{"compound": "D023 MgAg3", "space_group": "I4/mmm, No. 139", "system": "(100) slab, 10.2 Å film", "method": "GGA-PBEsol", "theoretical band gap [eV]": 0.00}
{"compound": "ordered In0.5Ga0.25Al0.25Te", "space_group": "I-42m, No. 121", "system": "(100) slab, 8.3 Å film", "method": "N12", "theoretical band gap [eV]": 0.44}
{"compound": "LaRhPdP2", "space_group": "P4/nmm", "system": "(100) surface, 8.4 Å film", "method": "GGA-PBEsol", "theoretical band gap [eV]": 0.00}
{"compound": "ordered Mg0.2Cd0.2Zn0.6Te", "space_group": "Cm, No. 8", "system": "(010) slab, 8.8 Å film", "method": "r²SCAN", "theoretical band gap [eV]": 2.34}
{"compound": "Br6 Na3 Sm1", "space_group": "R-3, No. 148", "system": "(11-20) slab, 3.7 Å film", "method": "MS-B86bl", "theoretical band gap [eV]": 0.69}
{"compound": "La2 Ni3 Si2", "system": "thin film exposing the (001) face, about 12 Å thick (on the ordered crystal's own axes), with Pt for the outermost Ni", "method": "GGA-PBEsol", "theoretical band gap [eV]": 0.00}
{"compound": "Al3 Ni2 Ru1", "space_group": "P4/mmm, No. 123", "system": "(101) slab, 8.4 Å film", "method": "BLYP", "theoretical band gap [eV]": 0.00}
{"compound": "Ag1 Au1 In2 Ni1", "space_group": "P3m1, No. 156", "system": "(11-20) slab, 6.6 Å film", "method": "HSE", "theoretical band gap [eV]": 0.00}